Calculated properties

- tetragonal Ba2Au3Zn4Ge (P-4m2, no. 115): BEEF-vdW electronic DOS in a window of about ±0.4 eV centered on the Fermi energy 0.466 states/eV per atom
- C14 ZrV2, Ti substitutional on vanadium (site 2 of 2), 1 in 24: r2SCAN electronic DOS in a window of about ±0.4 eV centered on the Fermi energy 1.650 states/eV per atom
- tetragonal Ca3Mg4Sc (P4/mmm, no. 123): LDA electronic DOS in a window of about ±0.4 eV centered on the Fermi energy 0.920 states/eV per atom
- monoclinic Pd4Ag (C2/m, no. 12), In substitutional on Pd (next to 4 Ag and 8 Pd), 1 in 28: HSE06 electronic DOS in a window of about ±0.4 eV centered on the Fermi energy 0.897 states/eV per atom
- Co3N (P6322): SOGGA electronic DOS in a window of about ±0.4 eV centered on the Fermi energy 1.274 states/eV per atom, spin polarization around the Fermi energy -49.52 %, maximum spin magnetic moment on a single atom 0.945 Bohr magnetons
- HfNi6Sb (P4/mmm): r2SCAN electronic DOS in a window of about ±0.4 eV centered on the Fermi energy 0.529 states/eV per atom
- hexagonal Nb3S4 (P63/m, no. 176), Ni substitutional on Nb, 1 in 12: r2SCAN+rVV10 electronic DOS in a window of about ±0.4 eV centered on the Fermi energy 0.400 states/eV per atom
- orthorhombic Ta3NbP4 (Pmm2, no. 25), neutral P-site vacancy (site 2 of 4), 32-atom cell: r2SCAN electronic DOS in a window of about ±0.4 eV centered on the Fermi energy 0.273 states/eV per atom
- orthorhombic Ru3NiAl4 (Pmmm, no. 47), Co substitutional on Ni, 16.7% Co: HLE17 electronic DOS in a window of about ±0.4 eV centered on the Fermi energy 0.469 states/eV per atom
- hP12-WB2 (P63/mmc), Sn substituting for W, 1 in 16: HSE06 electronic DOS in a window of about ±0.4 eV centered on the Fermi energy 0.233 states/eV per atom
- rhombohedral La8P3NTe4 (R-3m, no. 166), neutral La self-interstitial, 32-atom cell: HSE06 electronic DOS in a window of about ±0.4 eV centered on the Fermi energy 0.314 states/eV per atom
- monoclinic MnCo2CuN (P2/m, no. 10), Ag substitutional on Cu, 1 in 6: HSE06 electronic DOS in a window of about ±0.4 eV centered on the Fermi energy 0.179 states/eV per atom, spin polarization around the Fermi energy -52.99 %, total magnetic moment per cell 43.76 Bohr magnetons, maximum spin magnetic moment on a single atom 3.608 Bohr magnetons